Calculated properties

Task: estimate the transition-state theory on r2SCAN+rVV10 result for the reaction [C4H9S]* + WOCl4 → Cl* + [C4H9S]WOCl3 at a full inhibitor layer of butanethiol (bound by BuSH → C4H9S* + ½ H2; 6.1 per nm²) on bare tungsten(110) (1.48 nm² surface unit cell, gas-phase pressure of 10 Pa) (remark: not checked against measurements; from a constrained structure, not a true saddle; the adsorbed precursor is ionized, so this holds only at about one per cell; the top may be a constrained point on the way into the layer; with estimated vibrations).
Answer: log10 of the pre-exponential factor for the reaction from the adsorbed state in s⁻¹ at 400 °C 12.2 and common logarithm of the forward reaction rate coefficient (per second, from the adsorbed state) at 400 °C -17.2